Task: estimate the r2SCAN with HSE06 band edges result for C on P's site in ZnInPS [R3m] (in the growth that favours it most).
Answer: formation energy with Fermi level at valence band top (charge 0) 2.79 eV and formation energy with Fermi level at valence band top (charge -1) 2.84 eV

Q: What does r2SCAN+rVV10 with HSE06 band edges give for an O vacancy defect (Vac$_\text{O}$) in O3 Pb2 [R$\bar{3}$, #148] (remark: further charges may be stable)?
A: The transition level above valence band (+2/0) is 0.90 eV, the transition level below conduction band (+2/0) is 1.38 eV, the transition level above valence band (0/-2) is 1.77 eV and the transition level below conduction band (0/-2) is 0.50 eV.